Compound  Symmetry  Functional  Remark  Mixing energy relative to CsRbTe₃ and CsKTe₃ in the Cmc21 structure [meV atom⁻¹]
monoclinic Cs₂KRbTe₆  Cm, no. 8  TPSSh  doubtful: it includes the strain energy of another functional's geometry  0.551